Formula & Symmetry & Case & Functional & Average volume per atom [A^3/atom] \\
\hline
Al4TeSeP2 & Fmm2 & at 3 GPa & PBEsol & 19.3 \\
rhombohedral CHfMoSi & R3m & - & revTPSS & 14.0 \\